First-principles data

crystal	space group	method	remark	result
V4Pt5Pd	P4/mmm	optB88-vdW	doubtful: it includes the strain energy of another functional's geometry	formation energy from the elements -0.50 eV/atom
ScHI2	R3m	r2SCAN+D3(BJ)	-	lowest zone-centre optic mode frequency (negative when imaginary) 77.37 cm⁻¹
Co5Au	Cmmm	MACE-MPA-0 (machine-learned potential)	-	formation energy from the elements 0.13 eV/atom
ZnMn2TiO6	R3	revPBE0	-	computed band gap 3.42 eV